{"compound": "orthorhombic Si2Ti", "space_group": "Fddd, orthorhombic", "system": "Ni diffusion via vacancies, substituting for Si, as a complex with a vacant Si site, axes ordered a < b < c", "method": "PBEsol on r2SCAN geometries", "remark": "the same calculation in r2SCAN missed its lab check", "activation energy of diffusion at a fixed vacancy concentration [eV]": 0.40}
{"compound": "tetragonal Al2Cu", "space_group": "I4/mcm, tetragonal", "system": "Hf diffusion via vacancies, substitutional on the Al site, paired with V_Al", "method": "optB86b-vdW on r2SCAN geometries", "remark": "the same calculation in r2SCAN missed its lab check", "activation energy of diffusion at a fixed vacancy concentration [eV]": 0.57}
{"compound": "cubic AlNi", "space_group": "Pm-3m, cubic", "system": "Ag diffusion via vacancies, substitutional on the Al site, paired with V_Al", "method": "RPBE on r2SCAN geometries", "remark": "the same calculation in r2SCAN missed its lab check", "activation energy of diffusion at a fixed vacancy concentration [eV]": 1.71}
{"compound": "cubic CTi", "space_group": "Fm-3m, cubic", "system": "Si diffusion via vacancies, substitutional on the Ti site, paired with V_Ti", "method": "RPBE on r2SCAN geometries", "remark": "the same calculation in r2SCAN missed its lab check; an upper bound; a lower path may be missing", "activation energy of diffusion at a fixed vacancy concentration [eV]": 3.80}
{"compound": "cubic AlRu", "space_group": "Pm-3m, cubic", "system": "Cu diffusion via vacancies, substitutional on the Ru site, paired with V_Ru", "method": "PBEsol on r2SCAN geometries", "remark": "the same calculation in r2SCAN missed its lab check; an upper bound", "activation energy of diffusion at a fixed vacancy concentration [eV]": 2.30}
{"compound": "hexagonal AlCV2", "space_group": "P6_3/mmc, hexagonal", "system": "Si diffusion via vacancies, substitutional on the Al site, paired with V_Al", "method": "r2SCAN meta-GGA", "remark": "this method missed its lab check", "activation energy of diffusion at a fixed vacancy concentration [eV]": 0.68}